Simulation summary

evGW@r2SCAN predicts that Na4BaAs2 (R-3m, #166) has a calculated energy band gap of 1.3 eV. DD-RSH-CAM predicts that ordered ZnS0.25Te0.75 (Pmm2, #25) has a calculated energy band gap of 2.2 eV. HSE gives KC2O2 (C2/m, #12) a calculated energy band gap of 4.2 eV. DFT-LDA predicts that Mg4VSbAs6 (Cm) has a calculated energy band gap of 0.0 eV. DFT-LDA predicts that BaCu2Al (C2/m, #12) has a calculated energy band gap of 0.0 eV. DFT-LDA gives P4Se3 (Pnma, #62) (on the lattice of As4Se3) a calculated energy band gap of 1.7 eV. DFT-LDA gives In3Al4P7 (R3m, #160) (+1.2% uniaxial strain along [1-100]) a calculated energy band gap of 1.2 eV. PBEsol+DMFT gives TlCoCl3 (P6_3/mmc, #194) (-2.4% biaxial strain in the (10-10) plane) a calculated energy band gap of 3.4 eV. HSE gives B2AsP (P3m1) (1 + 1 superlattice) a calculated energy band gap of 1.7 eV. BLYP gives BeCdSi2As4 (I-4, #82) a calculated energy band gap of 0.7 eV. HSE gives Ta4CN3 (Pmm2, #25) a calculated energy band gap of 0.0 eV. MN15-L gives MgZrIrCo (F-43m) a calculated energy band gap of 0.0 eV. vdW-DF3-opt1 predicts that TaNbAsP (Pmm2, #25) has a calculated energy band gap of 0.0 eV. HSE gives YCuZnAl2 (I4mm, #107) a calculated energy band gap of 0.0 eV. HSE gives V4Co4SiGe3 (P-43m, #215) (at 4 GPa) a calculated energy band gap of 1.6 eV. HSE gives MgHfCoGa (F-43m) (on the lattice of MgHfRhGa) a calculated energy band gap of 0.0 eV.